Simulation summary

1. Sr2ScNbO6 in C2/m, N substituting for O (5-fold site), 1 in 24: r2SCAN lattice constant a 9.887 Å, lattice constant b 5.690 Å, lattice constant c 5.738 Å, mean distance from the doped site to its 2 nearest neighbours 2.101 Å, change in volume per atom 0.576 %
2. tetragonal La₄Rh in I4₁/amd, neutral rhodium vacancy, calculated in a cell of 30 atoms: rev-vdW-DF2 density of states within about 0.4 eV of the Fermi level 1.286 states/eV per atom
3. monoclinic PdAu₂Sn₄ in C2/m, (110) facet, d_slab = 3.9 Å: r2SCAN+D3(BJ)-ATM (remark: doubtful: it includes the strain energy of another functional's geometry) surface energy 0.84 J/m2
4. MgAl₂Se₄, indium-for-aluminum substitution in a sheet, 1-in-8 replacement: r2SCAN ionization energy 5.27 eV
5. tetragonal Cs₂ZrBr₅I in I4mm, neutral lithium interstitial, 36-atom cell, chemical potentials of the pure elements: r2SCAN+rVV10 (remark: doubtful) defect formation energy -0.79 eV
6. monoclinic Ti₅Co₆Ni in C2/m, neutral antisite titanium on the cobalt sublattice (next to 5 Co, 1 Ni and 7 Ti), calculated in a cell of 24 atoms: r2SCAN mean outward shift of the defect site's first shell of neighbours 0.040 Å, largest shift of a host atom 0.247 Å
7. trigonal Al₈AsSb₇ in P3m1: HSE06 calculated widest gap near the Fermi level 0.914 eV, calculated gap between filled and empty levels 0.914 eV
8. paramontroseite VO2 in Pnma, Zr substituting for V, 1 in 8: r2SCAN+D3(BJ)-ATM spin polarisation near the Fermi level 99.34 %, net spin moment of the cell 7 μB